Computed values

r2SCAN+rVV10 run on CrVSe3 [P21/m] finished: net magnetic moment μ = 0.0 μB/atom